First-principles data

Within DFT (PBEsol), the Sc-W-Ru compound ScWRu [Imma] is found to have a mean atomic volume of 16.9 Å³/atom.

Within rev-vdW-DF2, PI5 [P4/nmm] is found to have a mean atomic volume of 38.6 Å³/atom.

Within DFT (PBEsol), the Pt-Pd compound PtPd5 [C2/m] is found to have a mean atomic volume of 14.6 Å³/atom.

NiPtTe10 [C2/m] (+2% biaxial strain in the (001) plane) was studied in SevenNet-l3i5 (machine-learned potential), where its mean atomic volume equals 30.3 Å³/atom.

Ti2Pt3 [Cmcm] was studied in DFT (r2SCAN), where its mean atomic volume equals 15.6 Å³/atom.

Within rVV10, ZnGeTe [P3m1] is found to have a mean atomic volume of 24.7 Å³/atom.

Ca2CdPSb [Cmc21] was studied in DFT (r2SCAN), where its mean atomic volume equals 27.1 Å³/atom.

LaGaTeSe [Pm] was studied in DFT (r2SCAN), where its mean atomic volume equals 27.5 Å³/atom.